## Ag impurity at the (20-21) symmetric tilt boundary with [1-210] tilt axis in hexagonal close-packed Ru, most favorable segregation site, 1 solute per 0.72 nm²
r2SCAN results
minimum Ag-Ru distance from the solute: 2.72 Å
Q_Bader(Ag solute): -0.09 e
Voronoi atomic volume of segregated Ag: 15.5 Å3